r2SCAN meta-GGA predicts that CaBa2SiO5 (space group P-42m, tetragonal) (remark: doubtful: the cell and its end members may not have kept one structure) has an enthalpy of mixing ΔH_mix from the P-43m end members Ba3SiO5 and Ca3SiO5 of 61.47 meV per atom.